{"compound": "Li2Cr2O7", "space_group": "P-1", "method": "r2SCAN+rVV10", "B_0 [GPa]": 40}
{"compound": "BPt2", "space_group": "No. 164", "method": "r2SCAN+D4", "B_0 [GPa]": 235}
{"compound": "Mg3O16Pt4Zn5", "space_group": "No. 8", "method": "r²SCAN", "B_0 [GPa]": 165}
{"compound": "O10PtTi4", "space_group": "No. 88", "method": "r2SCAN+U", "B_0 [GPa]": 188}
{"compound": "BiO3Sb", "space_group": "No. 14", "method": "r²SCAN", "B_0 [GPa]": 30}
{"compound": "Ba2GaN4V", "space_group": "No. 36", "method": "r²SCAN", "B_0 [GPa]": 90}
{"compound": "Ag2F4Zn", "space_group": "No. 55", "method": "PBEsol", "B_0 [GPa]": 74}
{"compound": "In14LiO24Ru", "space_group": "No. 2", "method": "r²SCAN", "B_0 [GPa]": 152}
{"compound": "BiH2LiO4", "space_group": "No. 14", "method": "r2SCAN+D4", "B_0 [GPa]": 68}
{"compound": "F2Zn", "space_group": "No. 62", "method": "r²SCAN", "B_0 [GPa]": 36, "measured": "F2Zn (P42/mnm): bulk modulus = 105.2 GPa (adiabatic)"}
{"compound": "AlFe7", "space_group": "No. 139", "method": "r²SCAN", "B_0 [GPa]": 170}
{"compound": "LaMgO6TaZn", "space_group": "No. 86", "method": "r²SCAN", "B_0 [GPa]": 166}